{"formula": "LiCl", "sg": "Immm, no. 71", "case": "Zn_{Li} defect, 1-in-27 doping, with +1.5% equibiaxial strain parallel to (110)", "xc": "DFT (PBE)", "M_tot per cell [μB]": 1, "maximum site-projected spin moment [μB]": 0.866}
{"formula": "PbCsI3", "sg": "I4/mcm, no. 140", "case": "S_{I} defect (4-fold site), with 16.7% sulfur", "xc": "DFT (PBE)", "remark": "doubtful", "M_tot per cell [μB]": 0.184, "maximum site-projected spin moment [μB]": 0.056}
{"formula": "GeSiO4", "sg": "C222_1, no. 20", "case": "Al_{Ge} defect, 1 out of 4", "xc": "DFT-LDA", "M_tot per cell [μB]": 1, "maximum site-projected spin moment [μB]": 0.185}
{"formula": "PtRb2I6", "sg": "Fm-3m, no. 225", "case": "neutral O_{i} defect, 36 atoms per supercell", "xc": "DFT-LDA", "M_tot per cell [μB]": 1.96, "maximum site-projected spin moment [μB]": 0.940}
{"formula": "MgCdZnO3", "sg": "P21/m", "case": "neutral F interstitial, 24-atom cell", "xc": "DFT (PBEsol)", "remark": "doubtful: the cell, or its vacuum, may be too small for this result", "M_tot per cell [μB]": 0.500, "maximum site-projected spin moment [μB]": 0.206}
{"formula": "willemite-II Si3N4", "sg": "I-43d", "case": "neutral N vacancy, 28-atom cell", "xc": "DFT (PBE)", "M_tot per cell [μB]": 1, "maximum site-projected spin moment [μB]": 0.265}
{"formula": "PbSiC2", "sg": "P3m1", "case": "Ga substituting for Si (site 2 of 3), 1 in 9", "xc": "DFT (PBEsol)", "remark": "doubtful", "M_tot per cell [μB]": 0.249, "maximum site-projected spin moment [μB]": 0.028}
{"formula": "GaInSc2O6", "sg": "R3, no. 146", "case": "Cd_{Ga} defect, 1 out of 4", "xc": "DFT (PBEsol)", "M_tot per cell [μB]": 1, "maximum site-projected spin moment [μB]": 0.106}
{"formula": "SrSi2", "sg": "Pnma", "case": "neutral Sr vacancy (9-fold site), 24-atom cell", "xc": "DFT (PBEsol)", "remark": "doubtful: the moment doesn't fit the electron count, so bands are partly filled on this k-mesh", "M_tot per cell [μB]": 0.697, "maximum site-projected spin moment [μB]": 0.047}
{"formula": "α-quartz SiO2", "sg": "P3_121, no. 152", "case": "B_{Si} defect, with 16.7% boron", "xc": "r2SCAN meta-GGA", "M_tot per cell [μB]": 1, "maximum site-projected spin moment [μB]": 0.211}
{"formula": "Ge3Si3N8", "sg": "Pm, no. 6", "case": "neutral V_{Ge} defect (site 2 of 3), 28 atoms per supercell", "xc": "mBJ", "M_tot per cell [μB]": 4, "maximum site-projected spin moment [μB]": 0.902}
{"formula": "MoWS2Te2", "sg": "P-6m2, no. 187", "case": "neutral H_{i} defect, 24 atoms per supercell", "xc": "optB86b-vdW", "remark": "doubtful", "M_tot per cell [μB]": 0.023, "maximum site-projected spin moment [μB]": 0.006}
{"formula": "InF3", "sg": "R-3c", "case": "neutral F vacancy, 32-atom cell", "xc": "revTPSS", "remark": "doubtful", "M_tot per cell [μB]": 0.481, "maximum site-projected spin moment [μB]": 0.072}
{"formula": "CrSiTe3", "case": "neutral Si-on-Cr antisite in a sheet, 30-atom cell", "xc": "DFT (PBE)", "remark": "doubtful: the moment doesn't fit the electron count, so bands are partly filled on this k-mesh", "M_tot per cell [μB]": 14.49, "maximum site-projected spin moment [μB]": 3.168}
{"formula": "Al4PAs3", "sg": "Amm2, no. 38", "case": "neutral V_{Al} defect (next to 4 As), 64 atoms per supercell", "xc": "DFT (PBEsol)", "remark": "doubtful: the moment doesn't fit the electron count, so bands are partly filled on this k-mesh", "M_tot per cell [μB]": 0.506, "maximum site-projected spin moment [μB]": 0.051}
{"formula": "B2 AlCo", "case": "neutral H_{i} defect, 32 atoms per supercell", "xc": "DFT (PBE)", "M_tot per cell [μB]": 0.417, "maximum site-projected spin moment [μB]": 0.058}